Calculations on the breaking of the P–O linkage by the OH⁻ ion in water for phosphosilicate glass modeled as the PO(OH)2-OSi(OH)3 cluster (3 further explicit waters, etchant at 1 mol/L, an alternative to the lowest path found, dissociative path) with LC-ωPBE-D3(BJ)/SMD//B3LYP-D4 (remark: this method missed its lab check; rough, as a constrained structure stands in for a saddle) yield a Gibbs free energy of activation ΔG‡ at 25 °C for the greatest climb from the reactants or any previously reached minimum of 149.6 kJ/mol.
With r2SCAN + Kubo-Greenwood on PBEsol geometries, we obtain for randomly distributed substitutional Ti on Al sites in Al1 Ti1 (space group P4/mmm, no. 123) (24% of Al sites, equivalent to 11.8 per 100 total lattice sites, no thermal vibrations, isotropic average) (remark: not checked against measurements) a ρ_0 of 127 uOhm cm and a ratio of residual resistivity ρ_0 to defect content of 11 μΩ cm per % of sites.